Calculated properties

Ca4SnGeTe6 [C2/m]; revTPSS (remark: doubtful: it includes the strain energy of another functional's geometry); ΔHf -1.21 eV atom⁻¹
Hf2NbSe3Te3 [P3m1]; rSCAN (remark: doubtful: it includes the strain energy of another functional's geometry); ΔHf -1.05 eV atom⁻¹
ZrRuFeSn [F-43m]; RPA@r2SCAN; ΔHf -0.45 eV atom⁻¹
Ti₂NbAl [P4/mmm, #123]; GGA-PBEsol; ΔHf -0.24 eV atom⁻¹
Ga5Al2As4P3 [R3m]; OFR2 (remark: doubtful: it includes the strain energy of another functional's geometry); ΔHf -0.47 eV atom⁻¹
In3Al2As4Sb [R3m]; SevenNet-l3i5 (machine-learned potential); ΔHf -0.26 eV atom⁻¹
ZrTi₅AlAs₂ [Amm2, #38]; OFR2 (remark: doubtful: it includes the strain energy of another functional's geometry); ΔHf -0.62 eV atom⁻¹
Cr₂C [Pnnm, #58]; r2SCAN-L (remark: doubtful: it includes the strain energy of another functional's geometry); ΔHf -0.06 eV atom⁻¹
YHfPt₆ [P4/mmm, #123]; GGA-PBEsol; ΔHf -1.06 eV atom⁻¹
Sn₄TiS₄Se₆ [P3m1, #156]; r²SCAN (remark: doubtful: it includes the strain energy of another functional's geometry); ΔHf -0.61 eV atom⁻¹
Hf₃NbSe₇Te [P3m1, #156]; HSE (remark: doubtful: it includes the strain energy of another functional's geometry); ΔHf -1.31 eV atom⁻¹
MnCr4Ir4 [Imm2]; mBEEF (remark: not the ground state; doubtful: it includes the strain energy of another functional's geometry); ΔHf 0.08 eV atom⁻¹
InN [F4̄3m, #216]; vdW-DF-C09; ΔHf -0.17 eV atom⁻¹; vs expt.: InN (P63mc): formation enthalpy -4.2 kcal/mol (298 K)
ordered Rb₂Zr₀.₅Ti₀.₅Sb₂ [I222, #23]; r2SCAN+SOC; ΔHf -0.64 eV atom⁻¹
BiInS₃ [Cmc2₁, #36]; HSE06+D3(BJ) (remark: doubtful: it includes the strain energy of another functional's geometry); ΔHf -0.59 eV atom⁻¹
MgPb2Zn3Te6 [Pmm2]; PET-OMat-S (machine-learned potential); ΔHf -0.42 eV atom⁻¹
IrRuNiSi₃ [Pm, #6]; MACE-MPA-0 (machine-learned potential); ΔHf -0.50 eV atom⁻¹
Au₅Cd [P6̄2m, #189]; OFR2; ΔHf -0.09 eV atom⁻¹
YNi₄Ga₂Al [R3̄m, #166]; SevenNet-0 (machine-learned potential); ΔHf -0.53 eV atom⁻¹
Mg₂Pt₉Ni [P4/mmm, #123]; vdW-DF2 (remark: doubtful: it includes the strain energy of another functional's geometry); ΔHf -0.31 eV atom⁻¹
FePd₂Rh [I4̄m2, #119]; SevenNet-l3i5 (machine-learned potential); ΔHf 0.08 eV atom⁻¹
SnPbSeTe [R3m]; LDA (remark: doubtful: it includes the strain energy of another functional's geometry); ΔHf -0.36 eV atom⁻¹
MgZr2ScRu2 [I4mm]; vdW-DF (remark: doubtful: it includes the strain energy of another functional's geometry); ΔHf -0.45 eV atom⁻¹
Sc₄RhCo₂Zn [R3̄m, #166]; GGA-PBEsol; ΔHf -0.50 eV atom⁻¹